Calculated properties

Compound	System	Theory	Remark	Core-level Zn 2p3/2 binding energy (from the vacuum level of the adsorbate-free surface, calibrated to one measured line) [eV]
wurtzite (B4) ZnO with a bare (10-10) surface	surface Zn atom (bonded to 3 O, and to O of the adsorbate; level with the adsorbate-free surface's top heavy atom) beside intact adsorbed MeOH, coverage 0.75 per nm²	PBEsol ΔSCF on r2SCAN+rVV10 geometries	its calibration, in a metal, may not carry over	1026.23